First-principles data

Task: estimate the DFT (PBEsol) result for LaFe$_{2}$SiP (I4mm, No. 107).
Answer: lowest q = 0 optical phonon frequency ν$_{opt}$ (minus sign if imaginary) 151.6 cm⁻¹